Simulation summary

- MgAu6Zn5 (space group C2/m), neutral Zn vacancy (site 2 of 3), 24-atom cell: DFT (PBEsol) (remark: doubtful) mean density of states in a window of roughly ±0.4 eV centred on E_F 0.250 states/eV per atom
- L1₂-ordered Pt₃Ag: OFR2 mean density of states in a window of roughly ±0.4 eV centred on E_F 0.853 states/eV per atom
- FePdNi (space group I4mm), neutral Ni-on-Fe antisite, 27-atom cell: r²SCAN+rVV10 mean density of states in a window of roughly ±0.4 eV centred on E_F 0.684 states/eV per atom, spin polarization near E_F -56.97 %, M_tot per cell 35.14 μ_B, largest atomic spin magnetic moment 3.263 μ_B
- TaNb3C2 (space group Pmn21): r²SCAN+SOC mean density of states in a window of roughly ±0.4 eV centred on E_F 0.308 states/eV per atom
- La5Zn2Sn (space group I4/mcm), neutral La interstitial, 32-atom cell: r²SCAN+SOC mean density of states in a window of roughly ±0.4 eV centred on E_F 0.933 states/eV per atom
- rhombohedral C5 Mo1 Si3 W1 (space group R3m): r²SCAN+SOC (remark: doubtful: the average over energy may be far from the value at the Fermi level itself, and can even change the other way) mean density of states in a window of roughly ±0.4 eV centred on E_F 0.344 states/eV per atom
- rhombohedral Cu2 Ga1 Y4 Zn1 (space group R-3m): hybrid DFT (HSE06) mean density of states in a window of roughly ±0.4 eV centred on E_F 0.558 states/eV per atom
- Zr2TiN2 (space group C2/m): DFT (PBEsol) mean density of states in a window of roughly ±0.4 eV centred on E_F 0.458 states/eV per atom
- tetragonal Co5 Rh4 (space group I4/mmm), Zn at the Co position (ZnCo) (next to 8 Co and 4 Rh), 1 in every 15 substituted: DFT (PBEsol) mean density of states in a window of roughly ±0.4 eV centred on E_F 1.402 states/eV per atom, spin polarization near E_F -15.66 %, M_tot per cell 26.52 μ_B, largest atomic spin magnetic moment 1.645 μ_B
- hexagonal Au1 Hf1 In1 (space group P-6m2), Al at the In position (AlIn), 1 in every 12 substituted: hybrid DFT (HSE06) (remark: doubtful) mean density of states in a window of roughly ±0.4 eV centred on E_F 0.377 states/eV per atom
- Hf2TiTaN (space group P4/mmm): r²SCAN+SOC mean density of states in a window of roughly ±0.4 eV centred on E_F 0.644 states/eV per atom
- triclinic Cu2 Mg1 Zn10 (space group P-1), Co at the Cu position (CoCu) (site 2 of 2), 1 in every 4 substituted: DFT (r2SCAN) mean density of states in a window of roughly ±0.4 eV centred on E_F 0.295 states/eV per atom
- NiCo2Ge2 (space group P-6m2), Pd substituting for Ni, 1 in 6: r²SCAN+rVV10 (remark: not the ground state) mean density of states in a window of roughly ±0.4 eV centred on E_F 0.679 states/eV per atom, spin polarization near E_F -45.04 %, M_tot per cell 15.59 μ_B, largest atomic spin magnetic moment 1.426 μ_B
- hexagonal C2 Se1 Sn1 Zr4 (space group P-6m2), neutral Zr vacancy (VZr) (site 2 of 2), 32-atom simulation cell: BLYP (remark: doubtful) mean density of states in a window of roughly ±0.4 eV centred on E_F 0.298 states/eV per atom
- tetragonal Fe1 Pd6 Y1 (space group P4/mmm), neutral Y vacancy (VY), 32-atom simulation cell: hybrid DFT (HSE06) mean density of states in a window of roughly ±0.4 eV centred on E_F 0.459 states/eV per atom, spin polarization near E_F -43.77 %, M_tot per cell 19.38 μ_B, largest atomic spin magnetic moment 3.914 μ_B
- PdAl2 (space group Pnma): DFT (r2SCAN) mean density of states in a window of roughly ±0.4 eV centred on E_F 0.214 states/eV per atom
- tetragonal Au1 Sr2 (space group I4/mcm): BEEF-vdW mean density of states in a window of roughly ±0.4 eV centred on E_F 0.794 states/eV per atom
- rhombohedral C2 N2 Ta1 Ti3 (space group R-3m), Nb at the Ta position (NbTa), 1 in every 4 substituted: hybrid DFT (HSE06) mean density of states in a window of roughly ±0.4 eV centred on E_F 0.295 states/eV per atom
- Zr5ZnSb3 (space group P63/mcm), Cd substituting for Zn, 1 in 4: hybrid DFT (HSE06) mean density of states in a window of roughly ±0.4 eV centred on E_F 0.383 states/eV per atom
- A15 niobium-germanium, Li at the Ge position (LiGe), doped with 25% lithium: WC (remark: doubtful: the average over energy may be far from the value at the Fermi level itself, and can even change the other way) mean density of states in a window of roughly ±0.4 eV centred on E_F 1.183 states/eV per atom
- L12 Mn₃Ge, Sn at the Mn position (SnMn), 1 in every 24 substituted: DFT (PBEsol) mean density of states in a window of roughly ±0.4 eV centred on E_F 1.045 states/eV per atom, spin polarization near E_F 30.44 %, largest atomic spin magnetic moment 2.061 μ_B
- hexagonal In2 Pd1 Y6 (space group P-62m), Lu at the Y position (LuY) (14-fold site), 1 in every 18 substituted: r²SCAN+SOC mean density of states in a window of roughly ±0.4 eV centred on E_F 1.273 states/eV per atom
- tetragonal Co1 Cu1 In8 Pd2 (space group I4/mmm): DFT (PBEsol) mean density of states in a window of roughly ±0.4 eV centred on E_F 0.455 states/eV per atom, largest normal-mode wavenumber at the simulation cell's Brillouin-zone center 199.3 cm-1
- monoclinic Hf3 S2 Se8 Ta2 (space group Cm), neutral Hf vacancy (VHf) (site 3 of 3), 30-atom simulation cell: r²SCAN+rVV10 mean density of states in a window of roughly ±0.4 eV centred on E_F 0.216 states/eV per atom
- tetragonal Al4 Au1 Pt3 Y2 (space group P-4m2): hybrid DFT (HSE06) mean density of states in a window of roughly ±0.4 eV centred on E_F 0.473 states/eV per atom
- Pt2Cu (space group C2/m): hybrid DFT (HSE06) mean density of states in a window of roughly ±0.4 eV centred on E_F 0.526 states/eV per atom
- hexagonal Ga2 Mg6 Pt1 (space group P-62m), Cu at the Pt position (CuPt), doped with 16.7% copper: DFT (LDA) mean density of states in a window of roughly ±0.4 eV centred on E_F 0.348 states/eV per atom
- monoclinic Al5 Nb1 Ru6 (space group C2/m), Pb at the Al position (PbAl) (site 3 of 3), 1 in every 10 substituted: DFT (PBEsol) mean density of states in a window of roughly ±0.4 eV centred on E_F 0.614 states/eV per atom
- monoclinic As1 Bi1 La4 Se2 (space group P2/m), neutral As interstitial (Asᵢ), 32-atom simulation cell: DFT (PBEsol) mean density of states in a window of roughly ±0.4 eV centred on E_F 0.474 states/eV per atom
- orthorhombic Ag5 Au6 Cu1 (space group Immm): DFT (LDA) mean density of states in a window of roughly ±0.4 eV centred on E_F 0.266 states/eV per atom
- orthorhombic Al1 Mg1 Pt1 (space group Pnma), neutral Pt vacancy (VPt), 24-atom simulation cell: r²SCAN+rVV10 mean density of states in a window of roughly ±0.4 eV centred on E_F 0.330 states/eV per atom
- monoclinic Ag4 Lu1 (space group C2/m), neutral Lu vacancy (VLu), 30-atom simulation cell: HISS mean density of states in a window of roughly ±0.4 eV centred on E_F 0.290 states/eV per atom